DFT results

Formula, System, Method, Remark, Stable defect charge from VBM to CBM of amorphous InGaZnO₄ [e]
O monovacancy with additional H and F near the interface of amorphous InGaZnO₄ capped with amorphous SiO₂ (model 2), 0.4 Å into the amorphous SiO2 from interface 1, HISS, one site in one model; shallow levels aren't counted; includes a wider rearrangement of the stack; its depth differs with its charge, 2
"near-interfacial V_O in an amorphous Al₂O₃/InGaZnO₄ bilayer, both layers amorphous", "1.5 Å into the amorphous InGaZnO4 from interface 1, at a site bonded to 1 Ga + 2 In", r2SCAN, one site in one model; shallow levels aren't counted; a nearby site is lower; a lower state of another sort isn't counted; a lower structure may be missing, 2
"near-interfacial V_O in an amorphous HfO₂/InGaZnO₄ bilayer, both layers amorphous", "4.3 Å into the amorphous HfO2 from interface 1, at a site bonded to 3 Hf", TASK, one site in one model; shallow levels aren't counted; a nearby site is lower; a lower state of another sort isn't counted; includes a wider rearrangement of the stack; a lower structure may be missing, 2